Computed values

K3RbBeSb2 (space group R3m) by DFT (PBEsol) (remark: doubtful) → static dielectric constant ε$_{0}$ 8.4
La$_{2}$Si$_{3}$ (space group Imm2, #44) by MACE-MPA-0 (machine-learned potential) → cell volume per atom 24.8 Å3/atom
Na$_{2}$SrSiO$_{4}$ (space group I-42m, #121) by MGGAC → direction-averaged hole mass m$_{h}$ (harmonic mean) 4.023 m_0
Y$_{2}$Ag$_{2}$Ga (space group Cmmm, #65) by DFT-LDA → theoretical bandgap 0.00 eV